First-principles data

## nitrided SiO2 on Si0.75Ge0.25(110) biaxially strained to Si, Si atom (bonded to 1 O at 1.62 Å, 1 N at 1.75 Å and 2 Si at 2.30 to 2.39 Å; 1.8 Å from the defect's centre; 0.8 Å into the Si0.75Ge0.25 from the interface) at an N dangling bond (backed by two Si) (charge 0; spin moment 1 μB; 0.2 Å into the Si0.75Ge0.25 from the interface) in a stack
r²SCAN ΔSCF on HSE06 geometries results
remark: atoms' shifts narrowly missed their lab check; one small model of the interface; the mean of any spin-split line; the defect has rebonded away from its first site; the frozen core made Si's shifts 12% too large in test molecules
Si 2p CLS vs. the mean BE in the defect-free Si0.75Ge0.25 interior: 1.36 eV

## amorphous silicon oxyfluoride (SiOF) whose F atomic fraction is 7% (represented by Si36F8O68), reaction Si-F + H2S → Si-SH + HF of one molecule with one Si-F bond, lowest obtained in a survey of bonds of the same type
PBE0-D3(BJ) on r²SCAN+rVV10 geometries results
remark: barely checked against measurements; the glass is a bond-switching model; probably about 0.2 eV too low, to judge by coupled cluster on molecules
energy of the transition state with respect to the separated reactants (free molecule and glass): 1.52 eV